## SrLaCuS3 [Cmcm]
r²SCAN with spin–orbit coupling results
valence spin splitting: 0.00 meV
valence spin splitting coefficient α: 0.00 eV Å
conduction spin splitting: 0.00 meV
conduction spin splitting coefficient α: 0.00 eV Å

## Li2SrPuO6 [R-3]
r²SCAN with spin–orbit coupling results
valence spin splitting: 0.00 meV
valence spin splitting coefficient α: 0.00 eV Å
conduction spin splitting: 0.00 meV
conduction spin splitting coefficient α: 0.00 eV Å

## Cs3Rb2AuBi2 [R-3m]
r²SCAN with spin–orbit coupling results
valence spin splitting: 0.00 meV
valence spin splitting coefficient α: 0.00 eV Å
conduction spin splitting: 0.00 meV
conduction spin splitting coefficient α: 0.00 eV Å

## monoclinic lithium metavanadate
r²SCAN with spin–orbit coupling results
valence spin splitting: 0.00 meV
valence spin splitting coefficient α: 0.00 eV Å
conduction spin splitting: 0.00 meV
conduction spin splitting coefficient α: 0.00 eV Å

## TlIO3 [R3m]
r²SCAN with spin–orbit coupling results
valence spin splitting: 85 meV
valence spin splitting coefficient α: 0.44 eV Å
conduction spin splitting: 56 meV
conduction spin splitting coefficient α: 0.71 eV Å

## AcAgO2 [P63/mmc]
r²SCAN with spin–orbit coupling results
valence spin splitting: 0.00 meV
valence spin splitting coefficient α: 0.00 eV Å
conduction spin splitting: 0.00 meV
conduction spin splitting coefficient α: 0.00 eV Å

## yttrium oxyorthogermanate [Pnma]
r²SCAN with spin–orbit coupling results
valence spin splitting: 0.00 meV
valence spin splitting coefficient α: 0.00 eV Å
conduction spin splitting: 0.00 meV
conduction spin splitting coefficient α: 0.00 eV Å

## In2SiClF5 [I4mm]
r²SCAN with spin–orbit coupling results
valence spin splitting: 0.00 meV
conduction spin splitting: 0.00 meV

## strontium dihydroxide [Pnma]
r²SCAN with spin–orbit coupling results
valence spin splitting: 0.00 meV
valence spin splitting coefficient α: 0.00 eV Å
conduction spin splitting: 0.00 meV
conduction spin splitting coefficient α: 0.00 eV Å

## RbAuS3 [C2/c]
r²SCAN with spin–orbit coupling results
valence spin splitting: 0.00 meV
valence spin splitting coefficient α: 0.00 eV Å
conduction spin splitting: 0.00 meV
conduction spin splitting coefficient α: 0.00 eV Å

## SbXe2F9 [Cc]
r²SCAN with spin–orbit coupling results
valence spin splitting: 35 meV
conduction spin splitting: 7 meV
conduction spin splitting coefficient α: 0.09 eV Å

## Nb2AsS10 [P21212]
r²SCAN with spin–orbit coupling results
valence spin splitting: 1 meV
conduction spin splitting: 0.00 meV

## LaTa3O9 [Pnma]
r²SCAN with spin–orbit coupling results
valence spin splitting: 0.00 meV
valence spin splitting coefficient α: 0.00 eV Å
conduction spin splitting: 0.00 meV
conduction spin splitting coefficient α: 0.00 eV Å

## BaMg2Ti2O7 [Imm2]
r²SCAN with spin–orbit coupling results
valence spin splitting: 0.00 meV
conduction spin splitting: 0.00 meV

## K2TlGaF6 [R-3]
r²SCAN with spin–orbit coupling results
valence spin splitting: 0.00 meV
valence spin splitting coefficient α: 0.00 eV Å
conduction spin splitting: 0.00 meV
conduction spin splitting coefficient α: 0.00 eV Å

## β-SnS [Cmcm]
r²SCAN with spin–orbit coupling results
valence spin splitting: 0.00 meV
valence spin splitting coefficient α: 0.00 eV Å
conduction spin splitting: 0.00 meV
conduction spin splitting coefficient α: 0.00 eV Å

## HfTeO5 [C2/c]
r²SCAN with spin–orbit coupling results
valence spin splitting: 0.00 meV
valence spin splitting coefficient α: 0.00 eV Å
conduction spin splitting: 0.00 meV
conduction spin splitting coefficient α: 0.00 eV Å

## tetragonal double perovskite Sr2CaWO6
r²SCAN with spin–orbit coupling results
valence spin splitting: 0.00 meV
valence spin splitting coefficient α: 0.00 eV Å
conduction spin splitting: 0.00 meV
conduction spin splitting coefficient α: 0.00 eV Å

## C4H2OS4 [P21/c]
r²SCAN with spin–orbit coupling results
valence spin splitting: 0.00 meV
valence spin splitting coefficient α: 0.00 eV Å
conduction spin splitting: 0.00 meV
conduction spin splitting coefficient α: 0.00 eV Å

## Cd5TeS4 [I-4m2]
r²SCAN with spin–orbit coupling results
valence spin splitting: 0.00 meV
valence spin splitting coefficient α: 0.06 eV Å
conduction spin splitting: 0.00 meV

## Cs3KH4 [Cmmm]
r²SCAN with spin–orbit coupling results
valence spin splitting: 0.00 meV
valence spin splitting coefficient α: 0.00 eV Å
conduction spin splitting: 0.00 meV
conduction spin splitting coefficient α: 0.00 eV Å

## ZnAlF5 [Immm]
r²SCAN with spin–orbit coupling results
valence spin splitting: 0.00 meV
valence spin splitting coefficient α: 0.00 eV Å
conduction spin splitting: 0.00 meV
conduction spin splitting coefficient α: 0.00 eV Å

## C20H31N8O11V3Zn2 [P1]
r²SCAN with spin–orbit coupling results
valence spin splitting: 0.00 meV
conduction spin splitting: 0.00 meV

## La5CuTi2O7S5 [Pnma]
r²SCAN with spin–orbit coupling results
valence spin splitting: 0.00 meV
valence spin splitting coefficient α: 0.00 eV Å
conduction spin splitting: 0.00 meV
conduction spin splitting coefficient α: 0.00 eV Å